Simulation summary

Within transition-state theory on ωB97M-V//r2SCAN+rVV10, the reaction O-AlMe(OiPr)* + H2O → O-Al(OH)(OiPr)* + CH4 (co-reactant's ligand exchange; following O-H* + AlMe2(OiPr) → O-AlMe(OiPr)* + CH4; the grafted Al is bonded to one O and one OH of the surface) on hydroxyl-terminated hexagonal La2O3(0001) with a surface OH density of 10.0 nm⁻² (surface cell area 1.20 nm²) (remark: r2SCAN+rVV10 missed its lab check on barriers) is found to have a log10 of the surface reaction rate constant in s⁻¹, starting from the adsorbed state, at 300 °C of 1.9 and a log10 of the surface reaction rate constant in s⁻¹, starting from the adsorbed state, at 400 °C of 3.5.